Computed values

At the PET-MAD-S 1.6 (machine-learned potential) level, Ge2SnSSe2 (space group P-3m1) shows a lowest Γ-point phonon frequency excluding acoustic modes (imaginary reported as negative) of -103.0 cm^-1. At the PET-OMat-S (machine-learned potential) level, NbPt7 (space group Fm-3m) shows a lowest Γ-point phonon frequency excluding acoustic modes (imaginary reported as negative) of 53.11 cm^-1. According to SevenNet-0 (machine-learned potential), rhombohedral Al$_4$AgLi$_3$O$_8$ (space group R$\bar{3}$m, no. 166) has a lowest Γ-point phonon frequency excluding acoustic modes (imaginary reported as negative) of -56.87 cm^-1. According to PET-MAD-S 1.6 (machine-learned potential), tetragonal PbNa$_2$SiSe$_4$ (space group I$\bar{4}$2m, no. 121) has a lowest Γ-point phonon frequency excluding acoustic modes (imaginary reported as negative) of 27.29 cm^-1. At the PET-OMat-S (machine-learned potential) level, orthorhombic V$_2$Ta$_4$Ge$_5$ (space group Ibam, no. 72) shows a lowest Γ-point phonon frequency excluding acoustic modes (imaginary reported as negative) of 69.27 cm^-1. According to MACE-MPA-0 (machine-learned potential), cubic GaTl$_3$Ni$_4$Mn$_4$Nb$_4$ (space group P$\bar{4}$3m, no. 215) (remark: not the ground state) has a lowest Γ-point phonon frequency excluding acoustic modes (imaginary reported as negative) of -28.47 cm^-1. According to DFT-PBEsol, rhombohedral LiGeP (space group R3m, no. 160) has a lowest Γ-point phonon frequency excluding acoustic modes (imaginary reported as negative) of 167.5 cm^-1. According to PET-OMAD-S (machine-learned potential), orthorhombic Bi$_3$In$_3$Cu (space group Fmm2, no. 42) (remark: doubtful: it relaxed to a cell whose proportions differ from the given one's by over 8%) has a lowest Γ-point phonon frequency excluding acoustic modes (imaginary reported as negative) of -34.02 cm^-1.